Simulation summary

trigonal Pt4TiS3Se7 [P3m1, #156], P dopant on a S site (PS) (site 1 of 3), 1 out of 9 | HSE06+D3(BJ) | density of states within about 0.4 eV of the Fermi level 0.131 states/eV per atom
monoclinic AlGaPt2Sr2 [C2/c, #15] | PBEsol | density of states within about 0.4 eV of the Fermi level 0.579 states/eV per atom
orthorhombic Ru2TaTi [Cmmm, #65] | LDA | density of states within about 0.4 eV of the Fermi level 1.072 states/eV per atom
CoZnSnO4 [Imma], neutral Co vacancy, 28-atom cell | PBEsol | density of states within about 0.4 eV of the Fermi level 0.183 states/eV per atom | spin polarisation near the Fermi level -61.42 % | net spin moment of the cell 3.006 μB | largest spin moment on one atom 2.494 μB
Cu3Au-type Pt3Mn, Ge dopant on a Mn site (GeMn), 1 out of 8 | r²SCAN | density of states within about 0.4 eV of the Fermi level 0.674 states/eV per atom | spin polarisation near the Fermi level 15.08 % | net spin moment of the cell 33.34 μB | largest spin moment on one atom 4.162 μB
Ta5Nb6Pd [Immm], neutral Nb vacancy (next to 1 Pd and 7 Ta), 24-atom cell | r²SCAN | density of states within about 0.4 eV of the Fermi level 1.060 states/eV per atom
tetragonal AuPt9Nb2 [P4/mmm, #123], neutral interstitial H atom (H(i)), 24-atom supercell | r²SCAN+SOC | density of states within about 0.4 eV of the Fermi level 0.405 states/eV per atom
Mn2FeB2 [P4/mbm] | r²SCAN | density of states within about 0.4 eV of the Fermi level 0.488 states/eV per atom | spin polarisation near the Fermi level 28.68 % | largest spin moment on one atom 2.237 μB
trigonal La2BaSe3 [P-3m1, #164], Te dopant on a Se site (TeSe) (next to 3 Ba and 3 La), 1 out of 12 | HSE06 | density of states within about 0.4 eV of the Fermi level 0.325 states/eV per atom
orthorhombic NbTa2Ti5 [Fmm2, #42] | r²SCAN | density of states within about 0.4 eV of the Fermi level 1.257 states/eV per atom
hexagonal Co4LaB [P6/mmm, #191], Y dopant on a La site (YLa) (18-fold site), 1 out of 6 | HSE06 (remark: doubtful: the cell isn't fully relaxed) | density of states within about 0.4 eV of the Fermi level 0.344 states/eV per atom | spin polarisation near the Fermi level -6.51 % | net spin moment of the cell 37.78 μB | largest spin moment on one atom 2.030 μB
tetragonal Hf3CN2 [P4/mmm, #123] | r²SCAN+SOC | density of states within about 0.4 eV of the Fermi level 0.240 states/eV per atom
tetragonal Rh4WMg3 [I4/mmm, #139], neutral W on the Rh site (WRh), 32-atom supercell | PBEsol | density of states within about 0.4 eV of the Fermi level 0.425 states/eV per atom
trigonal GaNi3LaB [P-31m, #162], neutral Ni on the Ga site (NiGa), 36-atom supercell | HSE06 | density of states within about 0.4 eV of the Fermi level 0.426 states/eV per atom
CoNiSi [Pnma], Mo substituting for Co, 12.5% Mo | r²SCAN | density of states within about 0.4 eV of the Fermi level 0.802 states/eV per atom
TaV4Ni [Cmmm] | LDA | density of states within about 0.4 eV of the Fermi level 1.197 states/eV per atom
tetragonal Al6Cu2IrRu3 [P4/mmm, #123] | r²SCAN+rVV10 | density of states within about 0.4 eV of the Fermi level 0.450 states/eV per atom
cubic Cu3Ba4O6Se [Im-3m, #229], neutral interstitial Ar atom (Ar(i)), 28-atom supercell | LDA+U | density of states within about 0.4 eV of the Fermi level 0.183 states/eV per atom
Heusler SnCo2Mn, Ag dopant on a Mn site (AgMn), 12.5% Ag-doped | PBEsol | density of states within about 0.4 eV of the Fermi level 0.587 states/eV per atom | spin polarisation near the Fermi level 19.60 % | net spin moment of the cell 35.97 μB | largest spin moment on one atom 3.171 μB
Sr2Ir3AgGe4 [C222], neutral Ir vacancy (4-fold site), 30-atom cell | r²SCAN+SOC | density of states within about 0.4 eV of the Fermi level 0.540 states/eV per atom
NbS3-I [P-1], Na substituting for Nb (site 1 of 2), 1 in 8 | rVV10 | density of states within about 0.4 eV of the Fermi level 0.270 states/eV per atom
tetragonal Zn3Pd2Ti [P4mm, #99], Al dopant on a Zn site (AlZn) (next to 5 Pd, 1 Ti and 8 Zn), 1 out of 12 | HSE06 | density of states within about 0.4 eV of the Fermi level 0.333 states/eV per atom | spin polarisation near the Fermi level 14.10 % | largest spin moment on one atom 1.077 μB
monoclinic Mo3TiGe7Si [Pm, #6], neutral Ti on the Mo site (TiMo) (site 3 of 3), 24-atom supercell | LDA | density of states within about 0.4 eV of the Fermi level 0.457 states/eV per atom
rhombohedral CuLaO3, Re dopant on a Cu site (ReCu), 1 out of 8 | r²SCAN+SOC | density of states within about 0.4 eV of the Fermi level 0.196 states/eV per atom
tetragonal Al4Co2Ru3Nb [P4mm, #99] | PBEsol | density of states within about 0.4 eV of the Fermi level 0.648 states/eV per atom
Y3RhPd2Sn3 [P31m], Bi substituting for Sn, 1 in 9 | HSEsol | density of states within about 0.4 eV of the Fermi level 0.275 states/eV per atom
cubic IrBaP [P213, #198], Se dopant on a P site (SeP), 1 out of 8 | SCAN+rVV10 | density of states within about 0.4 eV of the Fermi level 0.262 states/eV per atom
Zr4S5SeTe2 [Pm] | optB88-vdW | density of states within about 0.4 eV of the Fermi level 0.179 states/eV per atom
tetragonal RhZnLaGe2 [I-4m2, #119], neutral vacancy on the Rh sublattice (VRh), 25-atom supercell | PBEsol | density of states within about 0.4 eV of the Fermi level 0.441 states/eV per atom
tetragonal AlHfC2 [P4/mmm, #123] | PBEsol | density of states within about 0.4 eV of the Fermi level 0.526 states/eV per atom
trigonal Al3CuMg3Ge2 [P31m, #157] | optB86b-vdW | density of states within about 0.4 eV of the Fermi level 0.271 states/eV per atom
rhombohedral InCuTe2 [R3m, #160], neutral vacancy on the Te sublattice (VTe) (next to 3 Cu and 1 In), 28-atom supercell | LDA | density of states within about 0.4 eV of the Fermi level 0.175 states/eV per atom